DFT results

When an O vacancy with added F near the interface of amorphous HfO2 on amorphous InGa3Zn2O8 (2.5 Å into the amorphous InGa3Zn2O8 from interface 1) is calculated with HSE (remark: one site in one model; shallow levels aren't counted), the stable charge across the gap of amorphous InGa3Zn2O8 is 1 e.
We ran HSE on Al on Ga's site near the interface of amorphous Al2O3 on amorphous InGa3Zn2O8 (0.3 Å into the amorphous InGa3Zn2O8 from interface 1) (remark: one site in one model; shallow levels aren't counted) and found that its stable charge across the gap of amorphous InGa3Zn2O8 is 0.00 e.